Q: What does PBEsol on HSE06 geometries give for a pair made of vanadium incorporated on the silicon sublattice and a carbon interstitial in 4H-SiC (4H polytype, charge +2, spin 1/2, on the quasi-cubic site of Si, about Cs symmetry, nucleus: V with 5 C at 1.78 to 2.13 Å and 3 Si at 2.47 to 2.56 Å, part of the defect and with the most spin) (remark: not checked against measurements)?
A: The eQV_zz/h (⁵¹V) is -10.0 MHz.